Formula  Case  Functional  Remark  Result
OH-terminated α-cristobalite SiO2(101) with 4.9 single Si-OH groups per nm²  band of the Si-O stretch of O bonded to Si and Zn (one mode per cell) at the reacting site after the step Zn-O-H* + HfCl4 → Zn-O-HfCl3* + HCl (earlier: ZnMe2 binds at O-H and loses Me as CH4, then H2O replaces the grafted group's Me with OH, releasing CH4), supercell cross-section 1.6 nm²  DFT-PBEsol  the product may have lower forms  mean length of the stretching bonds 1.596 Å
β-Si3N4(0001) with 6.0 NH2 and 6.0 NH per nm²  band of the N-H stretch of hydrogen-bonded NH bonded to two B and Si (one mode per cell) at the reacting site after the step N-H* + B2H6 → N-B2H5* + H2, 1.5 nm² cell  rev-vdW-DF2  the product may have lower forms  mean length of the stretching bonds 1.044 Å
hydroxylated monoclinic HfO2(-111), with 2.3 terminal OH and 2.3 bridging OH per nm²  band of the O-H stretch of OH bonded to two Hf (2 modes per cell) at the reacting site before the step O-H* + HfCp2Cl2 → O-Hf(C5H5)2Cl* + HCl, 1.3 nm² cell  r2SCAN+rVV10  other bonds also changed, which the equation doesn't show  mean length of the stretching bonds 0.965 Å; Cartesian force constant between the bond's two atoms (along the bond) 48.1 eV/Å²
bare Ru(0001)  band of the Si-H stretch of SiH bonded to three Ru (one mode per cell) at the reacting site after the step SiH3* → SiH2* + H* (earlier: SiH4 dissociates at its bond to H), 1.0 nm² cell  r2SCAN+rVV10  other bonds also changed, which the equation doesn't show; the product may have lower forms  mean length of the stretching bonds 1.491 Å; Cartesian force constant between the bond's two atoms (along the bond) 16.4 eV/Å²
H-terminated Si(110) (apart from the reaction site)  band of the antisymmetric Ge-H stretch of GeH3 bonded to Si (2 modes per cell) at the reacting site after the step Ge2H6(g) → GeH3* + GeH3* (at two top atoms that face each other across a trough (bare Si and bare Si)), supercell cross-section 1.3 nm²  DFT-PBEsol  the product may have lower forms  mean length of the stretching bonds 1.535 Å